Q: What does harmonic transition-state theory on optB88-vdW//rev-vdW-DF2 give for the reaction Ru(CH3CH)Cp(CO)2* → RuCp(CO)2* + CH3CH* on Ru(10-15) (remark: the same calculation in rev-vdW-DF2 missed its lab check on barriers)?
A: The log10(k_1/s⁻¹), forward step, T = 200 °C is 12.3, the log10(k_1/s⁻¹), forward step, T = 300 °C is 12.3, the log10(k_1/s⁻¹), forward step, T = 400 °C is 12.4 and the base-10 logarithm of the per-site reverse rate constant in s⁻¹ at 300 °C and unit coverages is -1.5.

Q: What does harmonic transition-state theory on optB88-vdW//rev-vdW-DF2 give for the elementary step Al(CH3)2* + TaF5* → Al(CH3)2F* + TaF4* on Al-terminated Al3Ta(110) (remark: the same calculation in rev-vdW-DF2 missed its lab check on barriers)?
A: The log10 of the forward rate constant in s⁻¹ at 200 °C, per site at unit coverages is 11.7, the log10 of the forward rate constant in s⁻¹ at 300 °C, per site at unit coverages is 11.8, the log10 of the forward rate constant in s⁻¹ at 400 °C, per site at unit coverages is 11.9 and the base-10 logarithm of the per-site reverse rate constant in s⁻¹ at 300 °C and unit coverages is 5.4.

Q: What does harmonic transition-state theory on optB88-vdW//rev-vdW-DF2 give for the reaction Rh(cod)(Cp)* + O* → Rh(cod)* + cyclo[CH(O)CHCHCHCH]* on Rh(111) precovered with 7.6 O per nm² (1.57 nm² cell, cod: 1,5-cyclooctadiene) (remark: the same calculation in rev-vdW-DF2 missed its lab check on clean surfaces' barriers; the layer rearranges into a higher form than its reference, and a lower one may exist; the barrier may be too high, as the path starts above the reactants' lowest state; the search may have missed a lower arrangement of the layer; the barrier may be too low, as DFT didn't follow the whole path; the path may rise further; only an estimate, as no saddle converged; may be too fast, as any rise to the separated fragments isn't counted)?
A: The log10 of the forward rate constant in s⁻¹ at 200 °C, per site at unit coverages is -7.4, the log10 of the forward rate constant in s⁻¹ at 300 °C, per site at unit coverages is -4.1 and the log10 of the forward rate constant in s⁻¹ at 400 °C, per site at unit coverages is -1.7.

Task: estimate the harmonic transition-state theory on r2SCAN+rVV10//rev-vdW-DF2 result for the dissociation of SiHN(C(CH3)(NCH(CH3)2))(CH(CH3)2)* into iPr-amd* and SiH* on Si-terminated CoSi2(111) (iPr-amd: N,N'-diisopropylacetamidinate) (remark: the same calculation in rev-vdW-DF2 missed its lab check on barriers).
Answer: log10(k_1/s⁻¹), forward step, T = 200 °C 1.6, log10(k_1/s⁻¹), forward step, T = 300 °C 3.6, log10(k_1/s⁻¹), forward step, T = 400 °C 5.0 and base-10 logarithm of the per-site reverse rate constant in s⁻¹ at 300 °C and unit coverages 0.2

Task: estimate the harmonic transition-state theory on optB88-vdW//rev-vdW-DF2 result for the reaction SiI2* → SiI* + I* on Si-terminated C54-TiSi2(111) (remark: the same calculation in rev-vdW-DF2 missed its lab check on barriers).
Answer: log10(k_1/s⁻¹), forward step, T = 200 °C 8.5, log10(k_1/s⁻¹), forward step, T = 300 °C 9.2, log10(k_1/s⁻¹), forward step, T = 400 °C 9.7, base-10 logarithm of the per-site reverse rate constant in s⁻¹ at 300 °C and unit coverages 8.8 and log10 γ at 300 °C, γ = reaction probability per gas-surface collision 0.0

Q: What does harmonic transition-state theory on RPBE//rev-vdW-DF2 give for the reaction Al(Me-amd)* → Al* + Me-amd* on Al/Rh-terminated RhAl(110) (Me-amd: N,N'-dimethylacetamidinate) (remark: DFT didn't follow the whole path)?
A: The log10(k_1/s⁻¹), forward step, T = 200 °C is -11.5, the log10(k_1/s⁻¹), forward step, T = 300 °C is -7.7, the log10(k_1/s⁻¹), forward step, T = 400 °C is -5.0 and the base-10 logarithm of the per-site reverse rate constant in s⁻¹ at 300 °C and unit coverages is 8.8.

Task: estimate the harmonic transition-state theory on optB88-vdW//rev-vdW-DF2 result for NiCl2* dissociation to NiCl* + Cl* on the NiAl(110) surface exposing both Al and Ni (remark: the same calculation in rev-vdW-DF2 missed its lab check on barriers).
Answer: log10(k_1/s⁻¹), forward step, T = 200 °C 9.8, log10(k_1/s⁻¹), forward step, T = 300 °C 10.2, log10(k_1/s⁻¹), forward step, T = 400 °C 10.5, base-10 logarithm of the per-site reverse rate constant in s⁻¹ at 300 °C and unit coverages 11.5 and log10 γ at 300 °C, γ = reaction probability per gas-surface collision 0.0

Q: What does harmonic transition-state theory on r2SCAN+rVV10//rev-vdW-DF2 give for the dissociation of adsorbed SiHF into adsorbed SiF and H on Mo(111) (remark: the same calculation in rev-vdW-DF2 missed its lab check on barriers)?
A: The log10(k_1/s⁻¹), forward step, T = 200 °C is 12.0, the log10(k_1/s⁻¹), forward step, T = 300 °C is 12.2, the log10(k_1/s⁻¹), forward step, T = 400 °C is 12.4 and the base-10 logarithm of the per-site reverse rate constant in s⁻¹ at 300 °C and unit coverages is 8.6.

Q: What does harmonic transition-state theory on RPBE//rev-vdW-DF2 give for the reaction cyclo[CCHCH2CHCHCH]* → cyclo[CCHCHCHCHCH]* + H* on Co(0001)?
A: The log10(k_1/s⁻¹), forward step, T = 200 °C is 5.8, the log10(k_1/s⁻¹), forward step, T = 300 °C is 7.1, the log10(k_1/s⁻¹), forward step, T = 400 °C is 8.1 and the base-10 logarithm of the per-site reverse rate constant in s⁻¹ at 300 °C and unit coverages is 2.9.

Task: estimate the harmonic transition-state theory on RPBE//rev-vdW-DF2 result for the elementary step SiClI2* + * → SiI2* + Cl* on tetragonal MoSi2(112) with Si termination (remark: the saddle is mainly another motion than the bond's breaking).
Answer: log10(k_1/s⁻¹), forward step, T = 200 °C 9.6, log10(k_1/s⁻¹), forward step, T = 300 °C 10.1 and log10(k_1/s⁻¹), forward step, T = 400 °C 10.4

Task: estimate the harmonic transition-state theory on RPBE//rev-vdW-DF2 result for Ta(HBr)(NH2)Br* → Ta(NH2)Br* + HBr* on TaN(10-11) (ε phase, N-term.).
Answer: log10(k_1/s⁻¹), forward step, T = 200 °C 12.8, log10(k_1/s⁻¹), forward step, T = 300 °C 12.7, log10(k_1/s⁻¹), forward step, T = 400 °C 12.7 and base-10 logarithm of the per-site reverse rate constant in s⁻¹ at 300 °C and unit coverages 8.9

Q: What does harmonic transition-state theory on r2SCAN+rVV10//rev-vdW-DF2 give for splitting of CHCN* into co-products CH* and CN* on the (111) face of nickel (remark: the same calculation in rev-vdW-DF2 missed its lab check on barriers)?
A: The log10(k_1/s⁻¹), forward step, T = 200 °C is 5.1, the log10(k_1/s⁻¹), forward step, T = 300 °C is 6.5, the log10(k_1/s⁻¹), forward step, T = 400 °C is 7.5 and the base-10 logarithm of the per-site reverse rate constant in s⁻¹ at 300 °C and unit coverages is 3.7.

Task: estimate the harmonic transition-state theory on RPBE//rev-vdW-DF2 result for the surface reaction TiNI2(ads) → TiI2(ads) + N(ads) on TiN(100) with mixed N/Ti termination (remark: a much lower path may exist).
Answer: log10(k_1/s⁻¹), forward step, T = 200 °C -24.3, log10(k_1/s⁻¹), forward step, T = 300 °C -17.8, log10(k_1/s⁻¹), forward step, T = 400 °C -13.3 and base-10 logarithm of the per-site reverse rate constant in s⁻¹ at 300 °C and unit coverages 7.7

Q: What does harmonic transition-state theory on optB88-vdW//rev-vdW-DF2 give for the elementary step SiH2SiH2_ad → 2 SiH2_ad on Si-terminated NbSi2(10-12) (remark: the same calculation in rev-vdW-DF2 missed its lab check on barriers; an adsorbate has partly split)?
A: The log10(k_1/s⁻¹), forward step, T = 200 °C is 8.9, the log10(k_1/s⁻¹), forward step, T = 300 °C is 9.5 and the log10(k_1/s⁻¹), forward step, T = 400 °C is 9.9.

Task: estimate the harmonic transition-state theory on rev-vdW-DF2 result for MoO(NH)(OH)(ad) → MoO2(NH)(ad) + H(ad) on β-Mo2N(001) (Mo/N-terminated) (remark: this method missed its lab check on barriers; the program warned about an electronic state).
Answer: log10(k_1/s⁻¹), forward step, T = 200 °C 6.2, log10(k_1/s⁻¹), forward step, T = 300 °C 7.4, log10(k_1/s⁻¹), forward step, T = 400 °C 8.3 and base-10 logarithm of the per-site reverse rate constant in s⁻¹ at 300 °C and unit coverages 1.2

Q: What does harmonic transition-state theory on optB88-vdW//rev-vdW-DF2 give for CHNH2* → CNH2* + H* on the Al-terminated RuAl(100) surface (remark: the same calculation in rev-vdW-DF2 missed its lab check on barriers)?
A: The log10(k_1/s⁻¹), forward step, T = 200 °C is 3.1, the log10(k_1/s⁻¹), forward step, T = 300 °C is 4.8, the log10(k_1/s⁻¹), forward step, T = 400 °C is 6.1 and the base-10 logarithm of the per-site reverse rate constant in s⁻¹ at 300 °C and unit coverages is 8.0.

Q: What does harmonic transition-state theory on optB88-vdW//rev-vdW-DF2 give for the dissociation of adsorbed CCHCH2CHCCH2CH2CHO into adsorbed CCHCH2CHCCH2CH2CO and H on Ir(111) (remark: the same calculation in rev-vdW-DF2 missed its lab check on barriers)?
A: The log10(k_1/s⁻¹), forward step, T = 200 °C is 12.0, the log10(k_1/s⁻¹), forward step, T = 300 °C is 12.2, the log10(k_1/s⁻¹), forward step, T = 400 °C is 12.4 and the base-10 logarithm of the per-site reverse rate constant in s⁻¹ at 300 °C and unit coverages is 3.9.

Q: What does harmonic transition-state theory on r2SCAN+rVV10//rev-vdW-DF2 give for the elementary step SiN(CH3)2* → N(CH3)2* + Si* on the Si-terminated (111) surface of NiSi2 (remark: the same calculation in rev-vdW-DF2 missed its lab check on barriers)?
A: The log10(k_1/s⁻¹), forward step, T = 200 °C is 5.1, the log10(k_1/s⁻¹), forward step, T = 300 °C is 6.6, the log10(k_1/s⁻¹), forward step, T = 400 °C is 7.6 and the base-10 logarithm of the per-site reverse rate constant in s⁻¹ at 300 °C and unit coverages is 4.8.

Task: estimate the harmonic transition-state theory on optB88-vdW//rev-vdW-DF2 result for the elementary step SiHBr2* + * → SiBr2* + H* on tetragonal WSi2(112) with Si termination (remark: the same calculation in rev-vdW-DF2 missed its lab check on barriers).
Answer: log10(k_1/s⁻¹), forward step, T = 200 °C 6.8, log10(k_1/s⁻¹), forward step, T = 300 °C 7.7, log10(k_1/s⁻¹), forward step, T = 400 °C 8.4 and base-10 logarithm of the per-site reverse rate constant in s⁻¹ at 300 °C and unit coverages 5.2

Q: What does harmonic transition-state theory on RPBE//rev-vdW-DF2 give for the elementary step *SiI2OC(CH3)(CHC(CH3)(O)) → *acac + *SiI2 over Si-terminated RhSi(011) (MnP-type cell with b < a < c) (acac: acetylacetonate)?
A: The log10(k_1/s⁻¹), forward step, T = 200 °C is 4.3, the log10(k_1/s⁻¹), forward step, T = 300 °C is 6.1, the log10(k_1/s⁻¹), forward step, T = 400 °C is 7.3 and the base-10 logarithm of the per-site reverse rate constant in s⁻¹ at 300 °C and unit coverages is 8.8.

Task: estimate the harmonic transition-state theory on rev-vdW-DF2 result for Al(C2H5)2Br(ads) → Al(C2H5)Br(ads) + C2H5(ads) on γ-TiAl(110) with Al termination (remark: this method missed its lab check on barriers; no saddle, as the path falls straight to the products).
Answer: log10(k_1/s⁻¹), forward step, T = 200 °C 12.8, log10(k_1/s⁻¹), forward step, T = 300 °C 12.7, log10(k_1/s⁻¹), forward step, T = 400 °C 12.7, base-10 logarithm of the per-site reverse rate constant in s⁻¹ at 300 °C and unit coverages 11.3 and log10 γ at 300 °C, γ = reaction probability per gas-surface collision 0.0

Q: What does harmonic transition-state theory on r2SCAN+rVV10//rev-vdW-DF2 give for the reaction Ti(CH3NCH2)(N(CH3)2)3* → Ti(N(CH3)2)3* + CH3NCH2* on Si-terminated TiSi(210) (axes b < c < a) (remark: the same calculation in rev-vdW-DF2 missed its lab check on barriers; the barrier may be too low, as DFT didn't follow the whole path)?
A: The log10(k_1/s⁻¹), forward step, T = 200 °C is 7.6, the log10(k_1/s⁻¹), forward step, T = 300 °C is 8.8, the log10(k_1/s⁻¹), forward step, T = 400 °C is 9.7 and the base-10 logarithm of the per-site reverse rate constant in s⁻¹ at 300 °C and unit coverages is 0.9.

Q: What does harmonic transition-state theory on optB88-vdW//rev-vdW-DF2 give for the reaction SiCl3N(C(CH3)(NCH3))(CH3)* → SiCl2N(C(CH3)(NCH3))(CH3)* + Cl* on Ni-terminated δ-Ni2Si(100) (axes b < a < c) (remark: the same calculation in rev-vdW-DF2 missed its lab check on barriers; a lower, chelated state may have been missed; DFT didn't follow the whole path)?
A: The log10(k_1/s⁻¹), forward step, T = 200 °C is 7.7, the log10(k_1/s⁻¹), forward step, T = 300 °C is 8.4 and the log10(k_1/s⁻¹), forward step, T = 400 °C is 8.8.

Task: estimate the harmonic transition-state theory on r2SCAN+rVV10//rev-vdW-DF2 result for the reaction Al(N(CH3)2)2(Cp)* → Al(N(CH3)2)(Cp)* + N(CH3)2* on Al/Co-terminated CoAl(110) (remark: the same calculation in rev-vdW-DF2 missed its lab check on barriers; the program warned about an electronic state; the slab's lower magnetic state isn't used).
Answer: log10(k_1/s⁻¹), forward step, T = 200 °C 6.1, log10(k_1/s⁻¹), forward step, T = 300 °C 7.4 and log10(k_1/s⁻¹), forward step, T = 400 °C 8.4

Q: What does harmonic transition-state theory on RPBE//rev-vdW-DF2 give for the reaction Ru(chd)(CO)3* → Ru(chd)(CO)2* + CO* on Ru/Si-terminated CsCl-type RuSi(110) precovered with 12.9 Si per nm² (1.7 nm² cell, chd: 1,3-cyclohexadiene) (remark: may be too fast, as any rise to the separated fragments isn't counted; the reactant is unbound in this method, so this means little)?
A: The log10(k_1/s⁻¹), forward step, T = 200 °C is -5.2, the log10(k_1/s⁻¹), forward step, T = 300 °C is -2.4 and the log10(k_1/s⁻¹), forward step, T = 400 °C is -0.4.

Task: estimate the harmonic transition-state theory on r2SCAN+rVV10//rev-vdW-DF2 result for the reaction cyclo[CH(Si)CHCHCHCH]* → (Cp)* + Si* on Sc/Si-terminated ScSi(010) (axes c < a < b) (remark: the same calculation in rev-vdW-DF2 missed its lab check on barriers; the saddle has no imaginary mode on a rigid slab).
Answer: log10(k_1/s⁻¹), forward step, T = 200 °C 9.9, log10(k_1/s⁻¹), forward step, T = 300 °C 10.3 and log10(k_1/s⁻¹), forward step, T = 400 °C 10.6

Q: What does harmonic transition-state theory on optB88-vdW//rev-vdW-DF2 give for the reaction CH4* → CH3* + H* on Al-terminated θ-CuAl2(001) precovered with 8.2 CH3 per nm² (surface cell area 1.46 nm²) (remark: the same calculation in rev-vdW-DF2 missed its lab check on clean surfaces' barriers; the surface itself rearranges)?
A: The log10(k_1/s⁻¹), forward step, T = 200 °C is -17.3, the log10(k_1/s⁻¹), forward step, T = 300 °C is -12.7, the log10(k_1/s⁻¹), forward step, T = 400 °C is -9.4 and the log10 of the reactive sticking coefficient at 300 °C, neglecting site blocking by the layer is -23.8.